- Cu2CrS4 (I-42m): rVV10 theoretical smallest direct gap 0.593 eV
- LuCo2Ge2 (I4/mmm), +3% uniaxial strain along [001], other dimensions held: HISS lowest optical phonon at the zone centre (negative if imaginary) 100.7 cm⁻¹